cubic AsGa, Ba_Ga defect, charge -1, Ba relaxed off the site, no free-carrier scattering, 1e20 defects/cm³; r2SCAN + T-matrix and Boltzmann transport (remark: this method missed its lab check on dopants that give free carriers; the defect's scattering is probably a little low; rough, as an atom is too loosely held to be harmonic); phonon thermal conductivity at 200 K: 18.2 W m⁻¹ K⁻¹; phonon thermal conductivity at 400 K: 12.3 W m⁻¹ K⁻¹; phonon thermal conductivity at 600 K: 9.32 W m⁻¹ K⁻¹
BN (space group No. 216), La_B defect, neutral, 1e20 defects/cm³; PBEsol (partly with r2SCAN force constants) + T-matrix and Boltzmann transport (remark: the same calculation in r2SCAN missed its lab check; from a small supercell, whose images affect the defect strongly); phonon thermal conductivity at 200 K: 303 W m⁻¹ K⁻¹; phonon thermal conductivity at 400 K: 246 W m⁻¹ K⁻¹; phonon thermal conductivity at 600 K: 220 W m⁻¹ K⁻¹
monoclinic O₂Zr, Sn_Zr defect, neutral, 1e20 defects/cm³, averaged over directions; HSE06 (partly with r2SCAN force constants) + T-matrix and Boltzmann transport (remark: the same calculation in r2SCAN missed its lab check; the host's anharmonic force constants fit less well than usual); phonon thermal conductivity at 200 K: 15.7 W m⁻¹ K⁻¹; phonon thermal conductivity at 400 K: 7.69 W m⁻¹ K⁻¹; phonon thermal conductivity at 600 K: 5.39 W m⁻¹ K⁻¹
4H-CSi, Nb_C defect, 4H polytype, quasi-cubic (k) C site, charge +1, Nb relaxed off the site, no free-carrier scattering, 1e20 defects/cm³, averaged over directions; PBEsol (partly with r2SCAN force constants) + T-matrix and Boltzmann transport (remark: the same calculation in r2SCAN missed its lab check on dopants that give free carriers; the defect's scattering is probably a little low; from a small supercell, whose images affect the defect strongly); phonon thermal conductivity at 200 K: 198 W m⁻¹ K⁻¹; phonon thermal conductivity at 400 K: 93.2 W m⁻¹ K⁻¹; phonon thermal conductivity at 600 K: 66.5 W m⁻¹ K⁻¹
zinc-blende AlAs (space group No. 216), Oᵢ defect, neutral, 1e20 defects/cm³; r2SCAN + T-matrix and Boltzmann transport (remark: this method missed its lab check; rough, as an atom is too loosely held to be harmonic); phonon thermal conductivity at 200 K: 62.8 W m⁻¹ K⁻¹; phonon thermal conductivity at 400 K: 35.8 W m⁻¹ K⁻¹; phonon thermal conductivity at 600 K: 25.3 W m⁻¹ K⁻¹
zinc-blende Ge₀.₅Si₀.₅ (space group No. 216), O_Ge defect, ordered model, neutral, O relaxed off the site, like an interstitial beside a vacancy, 1e20 defects/cm³; PBEsol (partly with r2SCAN force constants) + T-matrix and Boltzmann transport (remark: the same calculation in r2SCAN missed its lab check; from a small supercell, whose images affect the defect strongly; the real, disordered material conducts heat much less well; sensitive to a small gap between the defect's levels); phonon thermal conductivity at 200 K: 43.1 W m⁻¹ K⁻¹; phonon thermal conductivity at 400 K: 25.7 W m⁻¹ K⁻¹; phonon thermal conductivity at 600 K: 19.5 W m⁻¹ K⁻¹
cubic AsB, Ga_B defect, neutral, 1e20 defects/cm³; r2SCAN + T-matrix and Boltzmann transport (remark: this method missed its lab check); phonon thermal conductivity at 200 K: 234 W m⁻¹ K⁻¹; phonon thermal conductivity at 400 K: 147 W m⁻¹ K⁻¹; phonon thermal conductivity at 600 K: 114 W m⁻¹ K⁻¹
wurtzite AlN, Feᵢ defect, charge +2, no free-carrier scattering, 1e20 defects/cm³, averaged over directions; HSE06 (partly with r2SCAN force constants) + T-matrix and Boltzmann transport (remark: the same calculation in r2SCAN missed its lab check on dopants that give free carriers; the defect's scattering is probably a little low); phonon thermal conductivity at 200 K: 252 W m⁻¹ K⁻¹; phonon thermal conductivity at 400 K: 130 W m⁻¹ K⁻¹; phonon thermal conductivity at 600 K: 90.6 W m⁻¹ K⁻¹